1. O interstitial near the SiO2/Si3N4 interface, 5.8 Å from interface 1 on the a-SiO2 side, q = 0: 1 O + 1 Si neighbours, q = -2: 2 Si neighbours: HISS (remark: one site in one model; shallow levels aren't counted; the defect moves or rebonds away from this site; its depth differs with its charge) preferred charge state for a Fermi level at the valence band top of amorphous Si3N4 0.00 e, stable charge q with the Fermi energy at the amorphous Si3N4 conduction-band edge -2 e
2. the reaction CH3CHCH2* → CH2CHCH2* + H* on Ir(211) precovered with 7.3 CO per nm², 1.09 nm² cell: r2SCAN+rVV10//rev-vdW-DF2 (remark: not checked against measurements; the layer rearranges into a higher form than its reference, and a lower one may exist; the layer rearranges into a lower form than its reference; the layer has a lower arrangement that the search missed) reaction energy at infinite separation of the adsorbed species -0.40 eV
3. amorphous In-Zn mixed oxide with a molar In-to-Zn ratio of 2:1, In atom (bonded to 5 O; 3.92 Å from the defect) at interstitial H (charge -1; as H on metal; nearest metals In at 1.9 Å, In at 2.0 Å, In at 2.2 Å, In at 3.0 Å and Zn at 3.3 Å): r2SCAN (remark: not checked against measurements; a learned potential made the glass; usually not the lowest form at this charge; includes a lasting rearrangement of the glass; without the cell's charged background, about 0.2 eV higher per unit of positive charge; with the core hole its sign may differ) initial-state In 1s core-level shift (CLS) from the mean In binding energy in the defect-free film 0.00 eV, In 1s binding energy shift without final-state effects, relative to the same atom in the absence of the defect 0.03 eV
4. aqueous Al-N scission with H3PO4 as the etching species (Al(OH)2(H2O)-NH2 cluster for AlN), 3 added explicit waters, c(etchant) = 1 mol/L, via initial addition of the new group to the metal: ωB97M-V/SMD//B3LYP-D4 (remark: this method missed its lab check; includes the metal's uptake of water; the metal may hold too few waters) reactant complex (RC) electronic energy relative to infinitely separated reactants -93.9 kJ mol⁻¹, relative electronic energy of TS1 (Al–O bond forming, separated reactants = 0) -58.1 kJ mol⁻¹, relative electronic energy of the intermediate with the bond uncleaved and a new ligand other than water at the metal center (separated reactants = 0) -125.0 kJ mol⁻¹, relative electronic energy of transition state 2 (Al-N scission and H transfer, separated reactants as zero) -61.4 kJ mol⁻¹, Eel(product complex) − Eel(separated reactants) -111.1 kJ mol⁻¹
5. amorphous In-Ga mixed oxide with a molar In-to-Ga ratio of 1:5, O atom (bonded to 3 Ga; 3.82 Å from the defect) at an O vacancy holding one H (charge +1; as H on metal; the missing O was bonded to 3 Ga; nearest metals Ga at 1.8 Å, Ga at 1.9 Å, Ga at 2.2 Å, Ga at 3.6 Å and Ga at 3.8 Å): r2SCAN (remark: such values missed their lab check; a learned potential made the glass) NQCC C_Q for ¹⁷O 5.25 MHz, ηQ 0.54
6. the reactant complex of the gas-phase ligand exchange WH2Br3 + SiH4 → WH3Br2 + SiH3Br, doublet: ωB97X-D3(BJ) r(Si–Br) for the bond made in the reaction 3.27 Å, Mayer bond index of the Si-Br bond that the reaction creates 0.07
7. 4H-carborundum, Cl_C-Si_C complex, 4H polytype, charge +2, Cs symmetry, local vibrational mode: the 2nd highest of 2, in a phonon gap: PBEsol at r2SCAN's lattice (remark: its lab check passed, but had no case like this) harmonic vibrational wavenumber 666 cm-1
8. Ga dangling bond (backed by three N) with Mg in place of the Ga near the interface of Al2O3 on Al0.25Ga0.75N(0001), 0.8 Å from the Al2O3/Ga-face Al0.25Ga0.75N(0001) interface (interface 1), on the Al0.25Ga0.75N side: r2SCAN (remark: one site in one model; not checked against measurements) passivation reaction energy (negative if exothermic) exchanging atoms with hcp Mg and α-Ga (Fermi level at mid-gap of Al0.25Ga0.75N) -1.07 eV
9. aqueous cleavage of the Si-C bond of SiH-CH2 at a corner of the cage Si4(CH2)6, whose other corners bear H (a cluster model of SiC) by HF, 3 additional explicit waters, 1 M etchant, alternative (not the lowest) path, dissociative mechanism: ωB97M-V/SMD//B3LYP-D4 (remark: this method missed its lab check) Gibbs free energy of activation ΔG‡ at 25 °C for the greatest climb from the reactants or any previously reached minimum 183.7 kJ mol⁻¹
10. an As vacancy near the interface of Al2O3 on In-terminated InAs(001), 2.0 Å into the InAs from interface 1, the upper cation-terminated (001) face of InAs against Al2O3, at a site bonded to 4 In: TASK (remark: one site in one model; one charge is only metastable; a nearby site is lower; a lower state of another sort isn't counted; includes a wider rearrangement of the stack; the defect moves or rebonds away from this site; not converged with the cell's size; a charge may be bound only by the small cell; the same calculation in HSE06 missed its lab check) +1/0 trap level above the InAs valence band edge 1.06 eV
11. bare monoclinic-phase ZrO2 (-111) substrate, surface O atom (bonded to 2 Zr, and to W of the adsorbate; 0.1 Å below the adsorbate-free surface's top heavy atom) beside the adsorbed product of the step WF5* → WF4* + F* (earlier: WF6 dissociates at its bond to F), adsorption density 0.75 nm⁻²: r2SCAN on r2SCAN+rVV10 geometries (remark: the product may have lower forms) Bader atomic charge q(O) in the electronic ground state -1.25 e, QTAIM charge of O in the presence of the core hole, including the hole's charge -0.78 e
12. ZnGaInO4 in P2/m, No. 10, technetium on the gallium site, Ga and Zn ordered in rows, charge 0, spin 2, about Cs symmetry, nucleus: Tc with 5 O at 2.00 to 2.20 Å, part of the defect and with the most spin: DD-PBE0 on HSE06 geometries (remark: not checked against measurements) ⁹⁹Tc quadrupole coupling χ = eQV_zz/h 15.5 MHz
13. gallium mononitride (GaN), Sc_Ga-F_i complex, charge 0, spin 1/2, about Cs symmetry, nucleus: F with 1 Sc at 1.94 Å and 1 N at 2.17 Å, part of the defect, 2.17 Å from the atom with the most spin: HSE06 (remark: this charge is never the stable one; in a test radical the isotropic part was over 25% off the all-electron value) smallest-magnitude principal value of the ¹⁹F hyperfine tensor 170 MHz, principal fluorine-19 hyperfine coupling of intermediate magnitude 171 MHz, principal value of A(¹⁹F) with the largest magnitude 610 MHz, core spin-polarization component of the ¹⁹F isotropic HFCC -98.1 MHz
14. free-standing slab model of the (100) surface of polar orthorhombic Pmn2_1 HfO2 containing 8 cation layers, H2O adsorbed on both surfaces at 3 per 39 Å² each, indexed to lattice parameters 3.4, 5.1 and 3.8 Å: r2SCAN+rVV10 (remark: not checked against measurements) average cation Bader charge in cation layer 1 from the surface (averaged over both surfaces) 2.67 e, average cation Bader charge in cation layer 2 from the surface (averaged over both surfaces) 2.67 e, average cation Bader charge in cation layer 3 from the surface (averaged over both surfaces) 2.66 e, average cation Bader charge in cation layer 4 from the surface (averaged over both surfaces) 2.66 e
15. (0001) slab in vacuum with 7 cation layers cleaved from bulk wurtzite AlN (space group P6_3mc), 2 × 2, OH⁻ and H⁺ adsorbed on the positive and negative faces respectively, 3 of each per cell, 1 Sc for Al per 33 Å² cell in the outermost cation layer on the negative side: LDA on r2SCAN+rVV10 geometries (remark: not checked against measurements) solution energy (taking up rock-salt ScN and giving off wurtzite AlN) 1.504 eV per Sc
16. the aqueous cleavage of the Si-H bond of Si(SiH3)3-H (a cluster model of silicon) by OH⁻, no further explicit waters, etchant at 1 mol/L, associative path: PBE0-D3(BJ)/SMD//B3LYP-D4 (remark: this method missed its lab check; the change with temperature is unreliable; with so few waters the barrier may be far off) log10 of the pseudo-first-order Eyring rate constant per bond in s⁻¹ at 80 °C and 1 mol/L etchant 6.1